reaction Ru(EtCp)(dmpd)* → Ru(cyclo[C(CHCH3)CHCHCHCH])(dmpd)* + H* on Ru(0001) precovered with 5.0 H per nm², 1.59 nm² cell, dmpd: 2,4-dimethylpentadienyl / RPBE//rev-vdW-DF2 (remark: the search may have missed a lower arrangement of the layer) / energy of the transition state less that on the clean surface, both relative to the gas 0.11 eV
elementary step *N2H4 → 2 *NH2 on Mo(110) in the presence of 1.7 preadsorbed (CH3)3CN species per nm², lateral cell area: 1.75 nm² / rev-vdW-DF2 (remark: this method missed its lab check on clean surfaces' barriers; the clean surface's cell may differ in width) / energy of the transition state less that on the clean surface, both relative to the gas 0.04 eV
*SiCl → *Cl + *Si on Rh(211), Si precoverage 23.4 atoms/nm², lateral cell area: 1.07 nm² / RPBE//rev-vdW-DF2 (remark: the layer has a lower arrangement that the search missed; the barrier may be far too high, as the path may not begin at the reactant's lowest pose; the surface itself rearranges; counts from the reactant's rearranged layer; the top may be too high, as its layer is in a higher form than the reactant's; only an estimate, as no saddle converged) / energy of the transition state less that on the clean surface, both relative to the gas 5.47 eV